compound  case  theory  remark  ΔE of dissociation at 0 K [eV]
anion dissociation (AlCl3(C2H4)⁻ → AlCl2(C2H4)⁻ + Cl, gas phase)  -  ωB97M-V//ωB97X-D3(BJ)  not checked against measurements  4.15
the gas-phase dissociation GeCp(OH)⁺ (rearranged) → Ge(OH)⁺ + Cp  -  ωB97M-V//ωB97X-D3(BJ)  not checked against measurements  1.36
gas-phase dissociation InHMe2⁻ → InMe2⁻ + H  -  ωB97M-V//ωB97X-D3(BJ)  not checked against measurements  2.10
the gas-phase dissociation AlH3(thf)⁻ (in loosely held pieces) → AlH2(thf)⁻ (as loosely held pieces) + H  thf: tetrahydrofuran  ωB97M-V//ωB97X-D3(BJ)  not checked against measurements; the ion is at best metastable; a dipole-bound anion wouldn't show in this basis  2.76
unimolecular decomposition of the isolated Fe(CO)3(NH3) cation to Fe(CO)2(NH3) + CO⁺  -  ωB97M-V//ωB97X-D3(BJ)  not checked against measurements; a ground state's spin is unsure; spin-contaminated  9.48
breakup of the free negative ion AsOCl3⁻ into AsOCl2 and Cl⁻ fragments  -  ωB97M-V//ωB97X-D3(BJ)  not checked against measurements  2.06
the gas-phase dissociation IrFCl3⁺ → IrFCl2 + Cl⁺  -  ωB97M-V//ωB97X-D3(BJ)  not checked against measurements  5.22
the gas-phase dissociation HCOCl⁻ (in loosely held pieces) → CHCl⁻ + O  -  ωB97M-V//ωB97X-D3(BJ)  not checked against measurements  7.21
gas-phase dissociation Zr(CF3)(OMe)3⁺ (rearranged) → Zr(OMe)3 + CF3⁺  -  ωB97M-V//ωB97X-D3(BJ)  not checked against measurements  3.63
gas-phase dissociation SnCl2(OEt)⁻ → SnCl2 + OEt⁻  -  ωB97M-V//ωB97X-D3(BJ)  not checked against measurements  3.55
gas-phase dissociation GeMe3(NC4H8)⁺ → GeMe2(NC4H8)⁺ + CH3  ligand: pyrrolidino  ωB97M-V//ωB97X-D3(BJ)  not checked against measurements  1.89
the gas-phase dissociation WEtF5⁺ → WF5 + C2H5⁺  -  ωB97M-V//ωB97X-D3(BJ)  not checked against measurements  0.15
the gas-phase dissociation Ru(Me-amd)2(CO)2⁻ → Ru(Me-amd)(CO)2 + Me-amd⁻  Me-amd: N,N'-dimethylacetamidinato  ωB97M-V//ωB97X-D3(BJ)  not checked against measurements  1.61
unimolecular decomposition of the isolated HfCl2(OH) cation to HfCl2 + OH⁺  -  ωB97M-V//ωB97X-D3(BJ)  not checked against measurements  11.19
the gas-phase dissociation GeCl2(OEt)⁺ → GeCl2⁺ + OEt  -  ωB97M-V//ωB97X-D3(BJ)  not checked against measurements; a structure keeps a stray imaginary mode  3.81
gas-phase dissociation ScCl2(OiPr)⁺ → ScCl2 + OiPr⁺ (rearranged)  -  ωB97M-V//ωB97X-D3(BJ)  not checked against measurements  0.93
the gas-phase dissociation CF3O⁻ → COF2⁻ + F  parent molecule: trifluoromethoxy radical  ωB97M-V//ωB97X-D3(BJ)  not checked against measurements  5.52
breakup of the free MgH(NH2)⁻ ion into separated MgH and NH2⁻ fragments  -  ωB97M-V//ωB97X-D3(BJ)  not checked against measurements; the ion is at best metastable  3.00
gas-phase dissociation AuMe(C2H4)⁻ → AuMe⁻ + C2H4  -  ωB97M-V//ωB97X-D3(BJ)  not checked against measurements  0.75
gas-phase dissociation Si(OH)2(OMe)⁺ → Si(OH)2⁺ + OCH3  -  ωB97M-V//ωB97X-D3(BJ)  not checked against measurements  5.39
the gas-phase dissociation SnMe2Et⁺ → SnMeEt⁺ + CH3  -  ωB97M-V//ωB97X-D3(BJ)  not checked against measurements  2.95
gas-phase dissociation RuCpCl(CO)⁺ → RuCl(CO) + Cp⁺  -  ωB97M-V//ωB97X-D3(BJ)  not checked against measurements; a ground state's spin is unsure  4.50
gas-phase dissociation Ga(NEt2)⁺ → Ga + NEt2⁺ (rearranged)  -  ωB97M-V//ωB97X-D3(BJ)  not checked against measurements  0.94
gas-phase dissociation SiF2(OSiMe3)⁻ → SiF2⁻ + OSiMe3  -  ωB97M-V//ωB97X-D3(BJ)  not checked against measurements  5.51